Computed values

CeTeCl (P4/nmm); r2SCAN+rVV10; crystallographic density Dx: 6.07 g/cm^3; energy above the convex hull of competing phases: -30 meV per atom; atomisation energy per atom: 4.94 eV/atom